Calculated properties

intermetallic LaCuAg$_{2}$ [No. 15]
functional: r2SCAN
Ag 4d electron count per atom (filled states): 9.8
mean energy of the filled silver 4d states measured from the Fermi level: -5.09 eV